Calculated properties

VNi [P4/nmm, tetragonal]
functional: DFT-r2SCAN
calculated band gap: 0.00 eV

GdNdO2 [R-3m, rhombohedral]
functional: DFT-HSE06
calculated band gap: 0.00 eV

Fe2Pt5Zn [I4/mmm, tetragonal], on the lattice of Fe2Ni5Zn
functional: DFT-PBEsol
calculated band gap: 0.00 eV

KReBr6 [R-3, rhombohedral], -2% biaxial strain in the (0001) plane
functional: DFT (LDA)
calculated band gap: 0.00 eV

Ru5Rh [C2/m, monoclinic], -1.2% biaxial strain in the (001) plane
functional: DFT-PBEsol
calculated band gap: 0.00 eV

Ca2NiAu3Ga4 [P-4m2], +1.2% biaxial strain in the (100) plane
functional: DFT-PBEsol
calculated band gap: 0.00 eV

La2Fe2O3S2 [I4/mmm], +1.2% uniaxial strain along [110]
functional: DFT-r2SCAN
calculated band gap: 0.00 eV

gray antimony (Sb), +1.5% shear strain between [11-20] and [0001]
functional: BEEF-vdW
calculated band gap: 0.00 eV
lab value: unstrained Sb (amorphous): band gap 0.1 eV

GaInPAs [Pmm2, orthorhombic]
functional: evGW@r2SCAN
calculated band gap: 1.23 eV

Ti2NiAl3 [R-3m]
functional: DFT-HSE06
calculated band gap: 0.00 eV

Ni3InSn3 [Cm, monoclinic], on the lattice of Ni3PdSn3
functional: DFT-HSE06
calculated band gap: 0.00 eV

AuAg2Te2 [C2/m, monoclinic], +2.4% biaxial strain in the (010) plane
functional: DFT-HSE06
calculated band gap: 0.00 eV

Cd3ZnS2Te2 [R3m, rhombohedral], -1% biaxial strain in the (0001) plane
functional: DFT-PBEsol
calculated band gap: 0.00 eV

SnPb2STe2 [Imm2, orthorhombic]
functional: DFT-HSE06
calculated band gap: 0.52 eV

Mo2IrCo5 [Amm2, orthorhombic]
functional: DFT-PBEsol
calculated band gap: 0.00 eV

PdAuAg2Sn6 [P2], -0.8% uniaxial strain along [100]
functional: DFT (LDA)
calculated band gap: 0.00 eV

ZrMn6GaSn5 [P-6m2, hexagonal]
functional: DFT-HSE06
calculated band gap: 0.00 eV

NiAs-type BaO [P63/mmc], -1.6% biaxial strain in the (11-20) plane
functional: revM06
calculated band gap: 5.39 eV
lab value: unstrained BaO (rocksalt, Fm-3m): band gap 4.0 eV

ScTlF6 [R-3, rhombohedral], on the lattice of InTlF6
functional: optB88-vdW
calculated band gap: 3.92 eV

Ir3Rh2 [I4/mmm, tetragonal]
functional: DFT (LDA)
calculated band gap: 0.00 eV

CsBiSSe [R3m, rhombohedral], -1.6% biaxial strain in the (0001) plane
functional: DFT-HSE06
calculated band gap: 1.90 eV

HfPdCu [I4mm]
functional: BEEF-vdW
calculated band gap: 0.00 eV

CsCN5O2 [Cc, monoclinic]
functional: DFT-HSE06
calculated band gap: 4.47 eV

LaCdPb [P63mc, hexagonal]
functional: DFT-HSE06
remark: doubtful
calculated band gap: 0.00 eV